| Formula | Space group | Case | Functional | Remark | Result |
|---|---|---|---|---|---|
| BaMg2Ag4Zn (11-20) surface | R-3m | 4.6 Å film | hybrid DFT (HSE06) | - | work function 3.30 eV |
| Cu5S4 | I-42m | neutral Cu vacancy (site 2 of 3), 36-atom cell, Cu-rich | optPBE-vdW | doubtful: it includes the strain energy of another functional's geometry | formation energy 1.05 eV |
| MnPd10 | C2/m | (001) surface, 11.8 Å film | DFT-PBEsol | - | surface energy 2.04 J/m2 |
| strontium iodide | R-3m | 2D sheet, 1 layer | HISS | - | electron effective mass 0.56 m_e |
| K2BeGeTe4 | I-4 | - | RS-DDH | - | computed widest gap near the Fermi level 1.915 eV; computed gap between filled and empty levels 1.915 eV |
| W3Mo2Si10 | I4/mmm | - | DFT-PBEsol | - | formation energy -0.51 eV/atom |
| Cd3S2Te (11-20) surface | P3m1 | 10.7 Å film | DFT-PBEsol | - | computed band gap 1.15 eV |
| ZnCdSnGeAs4 | P1 | - | DFT (r2SCAN) | - | volume 25.3 Å³/atom |
| hexagonal zirconium monoxide | - | Cu-on-Zr substitution (6-fold site), 1 in 18 | hybrid DFT (HSE06) | - | density of states within about 0.4 eV of the Fermi level 0.178 states/eV per atom |
| Ta2Co3Si (10-10) surface | P6_3/mmc | 12.5 Å film | HISS | - | work function 4.66 eV |
| Y4Ga3Al | Pmm2 | neutral Al on the Y site (next to 2 Al and 5 Ga), 32-atom cell, from the pure elements | r2SCAN+SOC | doubtful: it includes the strain energy of another functional's geometry | formation energy 1.92 eV |
| ZrGaSe (1 0 0) surface | P4/nmm | 7.3 Å film | HISS | doubtful: it includes the strain energy of another functional's geometry | surface energy 1.44 J/m2 |
| In3Ga3P4As2 | P1 | Si-on-As substitution (site 1 of 2), 1 in 6 | hybrid DFT (HSE06) | - | substitution energy 2.00 eV |
| NbCrP (10-10) surface | P-62m | 5.5 Å film | DFT-PBEsol | - | surface energy 2.75 J/m2 |
| Hf2RuRh (1 1 0) surface | P4/mmm | 4.5 Å film | vdW-DF3-opt2 | - | surface energy 2.01 J/m2 |
| NbVC | P3m1 | neutral C vacancy (next to 6 V), 36-atom cell | DFT (r2SCAN) | - | mean outward shift of the defect site's first shell of neighbours 0.055 Å; largest shift of a host atom 0.064 Å |